Simulation summary

NaLi3Sn2O6 (space group P1) | DFT-r2SCAN | average bond length from Li to its 5 closest atoms 2.180 Å